DFT results

amorphous SiO2 with 4.1 OH per nm², carrying the product of Ru(chd)(CO)3 → Ru(chd)(CO)2* + CO, reaction Ru(chd)(CO)2* + H2 → Ru(chd)(CO)2(H2) (which leaves the surface), 1.45 nm² slab cell, gas phase at 10 Pa
functional: transition-state theory on HSE06-D3(BJ)//r2SCAN+rVV10
remark: not checked against measurements; one patch of a glass that a learned potential made; the precursor's own reaction is doubtful; the slab has a lower form
kB T² d ln k_des/dT for the gaseous product at 250 °C: 0.68 eV
decadic logarithm of the rate constant for release of the gaseous product from the surface in s⁻¹ at 250 °C: 11.3

CH3OH adsorbed on Ru(10-15)
functional: rev-vdW-DF2
remark: this method missed its lab check
adsorption energy E_ads (negative = bound): -1.02 eV
ΔE_form with CH₄, H₂O and H₂ gases as the energy reference: 0.15 eV

InGaZnO₄ in the amorphous phase, In atom (with a share of the trapped electrons; neighbours O at 2.12, 2.14 and 2.17 Å; nearest metal Zn at 2.62 Å; 2.55 Å from the defect) at interstitial H (charge -1; as a hydroxyl; nearest metals In at 2.6 Å, Zn at 2.6 Å, Ga at 2.7 Å, Ga at 2.8 Å and In at 3.0 Å)
functional: HSE06 ΔSCF on r2SCAN geometries
remark: not checked against measurements; a learned potential made the glass; metals trap two of the electrons, and in HSE06 such forms are almost never as stable as charge +1; includes a lasting rearrangement of the glass; without the cell's charged background, about 0.2 eV higher per unit of positive charge
indium 3d core-level binding energy minus its mean value in the film without defects: -0.30 eV

amorphous 1:3:6 indium-gallium-zinc oxide, In atom (bonded to 4 O and 1 H; to 5 O without the defect; 1.83 Å from the defect) at an O vacancy holding two H (charge 0; as two H on metals; the missing O was bonded to 1 In, 1 Ga and 1 Zn; nearest metals Ga at 2.2 Å, Zn at 2.2 Å, In at 2.3 Å, Zn at 3.3 Å and Zn at 3.5 Å)
functional: r²SCAN
remark: such values missed their lab check, which had only other elements; a learned potential made the glass
¹¹⁵In nuclear quadrupole coupling constant (C_Q): 222 MHz
quadrupolar asymmetry: 0.78

NbC (Fm3̄m), W_Nb
functional: r²SCAN
net Bader charge of tungsten: 1.69 e
μ(W): 0.0 μB
Ω_rel: -1.9 Å3
d_min(W-C): 2.15 Å

the gas-phase reaction HfI4 + cyclo[CH2SiH2CH2SiH2] → Hf(CH2SiH2CH2SiH2I)I3, second reactant: a molecular model of a carbosilane ring of two Si; surface modeled: a low-k organosilicate
functional: PBE0-D3(BJ)//ωB97X-D3(BJ)
remark: not checked against measurements; another of the model's groups binds in the highest saddle, which may lie too low
activation enthalpy at 298 K relative to the separated reactants on the singlet surface: 75.2 kJ mol⁻¹

SiI₄ adsorbed on OH-terminated amorphous HfO₂ (6.7 OH nm⁻²), adsorbed as the whole molecule, 0.84 per square nanometre
functional: ωB97M-V//r2SCAN+rVV10
remark: not checked against measurements; one small patch, and a learned potential made the glass; at best metastable, as a reacted form is lower in r2SCAN+rVV10
adsorption energy (negative if bound): -1.68 eV

Ga₂O₃ in the amorphous phase, O atom (bonded to 3 Ga; 2.54 Å from the defect) at interstitial H (charge -1; as a hydroxyl; nearest metals Ga at 2.4 Å, Ga at 2.4 Å, Ga at 2.8 Å, Ga at 3.2 Å and Ga at 3.4 Å)
functional: HSE06 on r2SCAN geometries
remark: such values missed their lab check; a learned potential made the glass; metals trap two of the electrons, and in HSE06 such forms are almost never as stable as charge +1; includes a lasting rearrangement of the glass
oxygen-17 quadrupolar coupling C_Q: 5.40 MHz

amorphous 10:1:1 indium-gallium-zinc oxide, In atom (bonded to 6 O at 2.06 to 2.29 Å), pristine structure from quench run 3
functional: r2SCAN with semicore states
remark: such values missed their lab check, which had only other elements; a learned potential made the glass
¹¹⁵In nuclear quadrupole coupling constant (C_Q): 252 MHz

OH-terminated amorphous Al₂O₃ (7.2 OH nm⁻²), reaction O-H* + Mo(NMe2)4 → O-Mo(NMe2)3* + HNMe2 (Mo(NMe2)4 = tetrakis(dimethylamido)molybdenum) at a full inhibitor layer of (dimethylamino)trimethylsilane (bound by SiMe3(NMe2) + H* → SiC3H9* + C2H7N; 2.7 per nm²), less one molecule per cell,, in-plane cell area 1.11 nm²
functional: HSE06-D3(BJ)//r2SCAN+rVV10
remark: not checked against measurements; its electronic state is in doubt; one patch of a glass that a learned potential made; the slab has a lower form
ETS − E(separated reactants): 0.18 eV
activation barrier relative to the adsorbed state: 1.19 eV
TS energy on the inhibited surface relative to that on the uninhibited surface, each at its best site: 1.21 eV

aqueous conversion of [Zn(CHO2)(H2O)5]⁺ (octahedral, singlet, ligand bound by 1 carboxyl O) to [Zn(CHO2)(H2O)3]⁺ (trigonal bipyramidal, singlet, ligand bound by 2 carboxyl O), balanced by liquid water; ligand, in any protonation state: formate
functional: ωB97M-V/SMD//B3LYP-D4 with no outer waters
remark: not checked against measurements
standard-state Gibbs free energy change (25 °C): 10.2 kJ mol⁻¹

WO₂Cl₂ + Zn(C₂H₅)₂ → WO₂(C₂H₅)Cl + Zn(C₂H₅)Cl (gas-phase ligand exchange)
functional: transition-state theory with Eckart tunneling on PBE0-D3(BJ)//ωB97X-D3(BJ)
remark: not checked against measurements; overstated, as the saddle lies below the reactants
log10 of the high-pressure-limit rate constant (cm³ molecule⁻¹ s⁻¹) at 100 °C: -15.8
log10 of the high-pressure-limit rate constant (cm³ molecule⁻¹ s⁻¹) at 200 °C: -15.9
log10 of the high-pressure-limit rate constant (cm³ molecule⁻¹ s⁻¹) at 300 °C: -15.8
log10 of the high-pressure-limit rate constant (cm³ molecule⁻¹ s⁻¹) at 400 °C: -15.8

TiN (100), bare, reaction Mo(PhEt)2 → Mo(PhEt)* + PhEt* (Mo(PhEt)2 = bis(ethylbenzene)molybdenum) at a full inhibitor layer of trimethoxy(propyl)silane (bound by Si(nPr)(OMe)3 → SiC5H13O2* + CH3O*; 1.7 per nm²), less one molecule per cell,, 1.78 nm² slab cell, gas phase at 10 Pa
functional: transition-state theory on r2SCAN+rVV10
remark: not checked against measurements; a spectator ligand has slipped on or left its metal; an unconfirmed saddle; its electronic state is in doubt; with estimated vibrations
log10 of the frequency factor for reaction of the adsorbed molecule in s⁻¹ at 250 °C: 12.8
log10[k(250 °C)/s⁻¹] for the adsorbed precursor state reacting: -6.1

Ru_5/CH₃–Si(111) (one CH₃ on each top-layer Si atom), lowest total energy among the structures sampled, no cluster-surface reaction
functional: r2SCAN+rVV10
remark: this method missed its lab check
energy per atom relative to the bulk metal: 3.48 eV
Eb/n relative to isolated gas-phase atoms (positive = bound): 3.19 eV

amorphous Ga-Zn oxide (Ga:Zn = 5:1), O atom (bonded to 3 Ga at 1.86 to 1.93 Å) (the 3rd highest in coupling of 3 such), defect-free, quenched sample 1
functional: HSE06 on r2SCAN geometries
remark: such values missed their lab check; a learned potential made the glass
oxygen-17 quadrupolar coupling C_Q: 5.03 MHz

amorphous 3:1:1 indium-gallium-zinc oxide, In atom (neighbours O at 2.05, 2.12, 2.18 and 2.19 Å; H at 1.72 Å; nearest metal In at 3.02 Å; 1.72 Å from the defect) at an O vacancy holding one H (charge 0; as H on metal; the missing O was bonded to 3 In and 1 Ga; nearest metals Ga at 1.6 Å, In at 2.3 Å, In at 2.5 Å, In at 3.6 Å and Ga at 3.8 Å)
functional: HSE06 on r2SCAN geometries
remark: not checked against measurements; a learned potential made the glass; it may ionize in a larger cell; this method's Ga and In couplings were 30 to 70% too small in two measured radicals; the isotropic part lacks core polarization; this form is never the stable one in HSE06
isotropic hyperfine interaction with the indium-115 nucleus: -122 MHz
A_min(¹¹⁵In) (hyperfine principal value of smallest magnitude): -107 MHz
principal hyperfine parameter Aii of ¹¹⁵In (second largest in magnitude): -126 MHz
largest-magnitude principal value of the ¹¹⁵In hyperfine tensor: -132 MHz

bare Cu(111), reaction AlMe2(OiPr) → AlMe(OiPr)* + Me* (AlMe2(OiPr) = isopropoxodimethylaluminium) at a full inhibitor layer of acetylacetone (enol) (bound by Hacac → C5H7O2* + ½ H2; 2.7 per nm²), less one molecule per cell,, 1.48 nm² cell
functional: optB88-vdW//r2SCAN+rVV10
remark: not checked against measurements; a lower path may exist; from a constrained structure, not a true saddle; the inhibitors move aside, over an unknown barrier
ETS − E(separated reactants): -0.76 eV
activation barrier relative to the adsorbed state: 1.07 eV
TS energy on the inhibited surface relative to that on the uninhibited surface, each at its best site: 0.03 eV

amorphous ternary oxide containing indium and zinc in a mole ratio of 1 to 2, In atom (neighbours O at 2.03, 2.15, 2.23 and 2.23 Å; H at 1.79 Å; nearest metal Zn at 2.87 Å; 1.79 Å from the defect) at an O vacancy holding one H (charge -1; as H on metal; the missing O was bonded to 4 In; nearest metals In at 1.9 Å, In at 2.2 Å, In at 2.3 Å, In at 2.7 Å and Zn at 2.9 Å)
functional: r²SCAN
remark: not checked against measurements; a learned potential made the glass; it may ionize in a larger cell; metals trap two of the electrons, and in HSE06 such forms are almost never as stable as charge +1; without the cell's charged background, about 0.2 eV higher per unit of positive charge; with the core hole its sign may differ
initial-state ΔBE(In 1s) vs. the In mean in the defect-free film: 0.20 eV
initial-state indium 1s core-electron binding energy minus that of the same atom without the defect: 0.06 eV

O interstitial in amorphous In-Ga-Zn-O (In:Ga:Zn = 2:1:2), εF at the CBM, chemical potential from ½O₂, site with a peroxo group for q = 0, binding Zn (2.00 Å) and In (2.14 Å) through one O, Zn (1.93 Å) and In (2.27 Å) through the other
functional: r²SCAN
remark: a learned potential made the glass; not checked against measurements, and a related check on crystals missed; a single hole may be bound too weakly; one site in one model
charged-state formation energy (q = -1): 0.57 eV

outward hydrogen transport at the (111)-oriented aluminum surface, H_sub → H_ads at 2.0 atoms nm⁻², minimum-energy sites, subsurface site taken within the first 2.15 Å
functional: RPBE on rescaled rev-vdW-DF2 geometries
effective barrier for the overall process, ZPE not included: 0.11 eV

NH₂/NH-terminated a-Si₃N₄ after NH₂ → Cl exchange at 0.9 sites/nm² (rearranged structure), reaction NH2(surface) + HCl(g) → Cl(surface) + NH3(g), 1.16 nm² slab cell
functional: rev-vdW-DF2//r2SCAN+rVV10
remark: not checked against measurements; its edge-sharing tetrahedra may be unusually reactive; one patch of a glass that a learned potential made
ΔEr averaged over coverage from 0 to this value: -0.57 eV

a free-standing (11-20) film of 16 cation layers cut from wurtzite (P63mc) AlN, bare
functional: r2SCAN on r2SCAN+rVV10 geometries
remark: not checked against measurements
surface energy γ (mean of both faces): 2.54 J m-2
E − E_bulk(wurtzite, P63mc): 264.6 meV per cation
absolute value of the vacuum-level discontinuity across the film: 0.00 eV

m-ZrO₂ (P21/c) with Ce on 12.5% of cation sites, layered dopant ordering in contiguous cation planes normal to the polar-phase c axis, Zr₂₈Ce₄O₆₄ supercell, zero stress
functional: r2SCAN+rVV10
direction-averaged clamped-strain static permittivity: 21.6
smallest principal component of the clamped static dielectric tensor: 18.0
intermediate principal clamped static permittivity ε^S: 22.5
greatest principal value of the static relative permittivity tensor at zero strain change: 24.2

MoHO₂Br* → MoO₂Br* + H* on Mo(110)
functional: harmonic transition-state theory on rev-vdW-DF2
remark: this method missed its lab check on barriers
log10 k_fwd (s⁻¹) at 200 °C: 9.0
log10 k_fwd (s⁻¹) at 300 °C: 9.8
log10 k_fwd (s⁻¹) at 400 °C: 10.3
log10 of the backward rate constant in site⁻¹ s⁻¹ at 300 °C and unit coverages: 8.2